- monoclinic HfO₂, carbon–sulfur complex (C_O–S_O), lowest-energy configuration for each charge state: HSE06 hybrid DFT (remark: not checked against measurements) V_rel (q = -2, E_F = VBM) 11.9 Å^3, relaxation volume (charge state -2, electron reservoir at the CBM) 11.8 Å^3, sensitivity of the defect formation energy to biaxial tensile strain in the (001) plane, charge state -2, electron chemical potential at the VBM -428 meV/%, ∂E_form/∂ε for [100] uniaxial loading with free lateral relaxation, tensile strain positive, charge -2, Fermi energy at the VBM -137 meV/%
- monoclinic Ga₂O₃, zinc–lithium complex (Zn_Ga–Liᵢ), charge +1, spin 1/2, on the Ga site with 4 O at a mean 1.84 Å, about C1 symmetry, nucleus: Ga with 4 O at 1.82 to 1.89 Å, 3.24 Å from the atom with the most spin: HSE06 hybrid DFT ⁶⁹Ga quadrupolar coupling constant C_Q 24.7 MHz, EFG asymmetry parameter η 0.80, N↑ − N↓ in the atom's Voronoi cell -0.003 electrons, s contribution to the site's PAW-sphere spin magnetisation -0.002 electrons, p-projected spin magnetization within the atom's PAW sphere -0.003 electrons, d-projected spin magnetization within the atom's PAW sphere 0.002 electrons